TM run on ScTlGeBr6 [P312], (11-20) surface, 14.0 Å film (remark: doubtful: it includes the strain energy of another functional's geometry) finished: surface energy = 0.19 J m-2
HISS run on C2HfN2Ti3 [P4mm, #99], (110) slab, film 6.5 angstroms in thickness (remark: doubtful: it includes the strain energy of another functional's geometry) finished: surface energy = 1.51 J m-2
HISS run on AlCMo2 [R3m, #160], (11-20) slab, film 9.0 angstroms in thickness (remark: doubtful: it includes the strain energy of another functional's geometry) finished: surface energy = 2.77 J m-2
DFT-HSE06 run on Mn2VS4 [C2/m], (001) surface, 15.6 Å film (remark: doubtful: it includes the strain energy of another functional's geometry) finished: surface energy = 1.05 J m-2
DFT-HSE06 run on orthorhombic B2Ru, (100) slab, film 5.7 angstroms in thickness (remark: doubtful: it includes the strain energy of another functional's geometry) finished: surface energy = 2.82 J m-2
DFT-r2SCAN run on PbSO3 [P21/m], (010) surface, 8.0 Å film finished: surface energy = 0.49 J m-2
DFT-PBEsol run on ZrS [P4/nmm], (100) surface, 12.5 Å film finished: surface energy = 1.29 J m-2
DFT-HSE06 run on BeCs4P2 [R-3m, #166], (10-10) slab, film 5.2 angstroms in thickness finished: surface energy = 0.20 J m-2
DFT-r2SCAN run on MgO4S [I4_1/amd, #141], (110) slab, film 7.0 angstroms in thickness finished: surface energy = 0.55 J m-2
PET-OMAD-S (machine-learned potential) run on HgS2Sn [P-3m1, #164], (11-20) slab, film 9.1 angstroms in thickness finished: surface energy = 0.42 J m-2
DFT-PBEsol run on Ga2SSeTe [Cm], (010) surface, 9.7 Å film finished: surface energy = 0.33 J m-2
rev-vdW-DF2 run on CaRhSi [P4/nmm, #129], (100) slab, film 10.2 angstroms in thickness (remark: doubtful: it includes the strain energy of another functional's geometry) finished: surface energy = 1.38 J m-2
DFT-PBEsol run on As4Ba3Mg2 [C2/m, #12], (010) slab, film 4.5 angstroms in thickness finished: surface energy = 0.71 J m-2
PET-MAD-S 1.6 (machine-learned potential) run on Al2Nb3 [P4/mbm, #127], (100) slab, film 17.4 angstroms in thickness finished: surface energy = 2.61 J m-2
HSE12s run on AuBiTe [P2_13, #198], (001) slab, film 13.8 angstroms in thickness (remark: doubtful: it includes the strain energy of another functional's geometry) finished: surface energy = 0.24 J m-2
DFT-HSE06 run on Ge2PdY2 [P4/mbm, #127], (100) slab, film 10.1 angstroms in thickness (remark: doubtful: it includes the strain energy of another functional's geometry) finished: surface energy = 1.27 J m-2
SG4 run on Ag3Au4Sn2 [C2/m, #12], (100) slab, film 8.7 angstroms in thickness (remark: doubtful: it includes the strain energy of another functional's geometry) finished: surface energy = 0.85 J m-2
DFT-PBEsol run on CaTiF6 [Fm-3m], (001) surface, 12.3 Å film finished: surface energy = 0.29 J m-2
DFT-HSE06 run on AuFeZn [P4/nmm, #129], (110) slab, film 8.3 angstroms in thickness (remark: doubtful: it includes the strain energy of another functional's geometry) finished: surface energy = 1.13 J m-2
DFT-r2SCAN run on Rh3Sn [P6_3/mmc, #194], (10-10) slab, film 4.8 angstroms in thickness finished: surface energy = 1.51 J m-2
DFT-PBEsol run on Pt2Te [P63/mmc], (0001) surface, 8.7 Å film finished: surface energy = 2.11 J m-2
PET-OMAD-S (machine-learned potential) run on Au2CuTa [P4mm, #99], (110) slab, film 10.1 angstroms in thickness finished: surface energy = 1.72 J m-2
rev-vdW-DF2 run on In2Rh2Sn [P4/mbm, #127], (100) slab, film 7.1 angstroms in thickness (remark: doubtful: it includes the strain energy of another functional's geometry) finished: surface energy = 1.16 J m-2
DFT-HSE06 run on Cd2MgS2Te [P3m1, #156], (11-20) slab, film 8.5 angstroms in thickness finished: surface energy = 0.28 J m-2
SG4 run on CaMgS2 [Cmcm, #63], (001) slab, film 13.7 angstroms in thickness finished: surface energy = 0.33 J m-2
PET-MAD-S 1.6 (machine-learned potential) run on Mg3Si2 [P43212], (100) surface, 7.8 Å film finished: surface energy = 0.70 J m-2
DFT-HSE06 run on TaWN2 [Cmc21], (110) surface, 12.2 Å film (remark: doubtful: it includes the strain energy of another functional's geometry) finished: surface energy = 2.27 J m-2
HSE12s run on In2SbTi5 [I4/mmm, #139], (100) slab, film 8.3 angstroms in thickness (remark: doubtful: it includes the strain energy of another functional's geometry) finished: surface energy = 1.57 J m-2
r2SCAN+SOC run on MgY2S3 [I4/mmm], (001) surface, 8.2 Å film (remark: doubtful: it includes the strain energy of another functional's geometry) finished: surface energy = 1.00 J m-2
DFT-PBEsol run on PdSe2 [Pa-3, #205], (001) slab, film 12.5 angstroms in thickness finished: surface energy = 0.35 J m-2
DFT-HSE06 run on Pd3Ag [Pm-3m], (111) surface, 11.3 Å film (remark: doubtful: it includes the strain energy of another functional's geometry) finished: surface energy = 1.18 J m-2
r2SCAN+rVV10 run on CdPb2Te3 [P-3m1, #164], (11-20) slab, film 11.1 angstroms in thickness finished: surface energy = 0.46 J m-2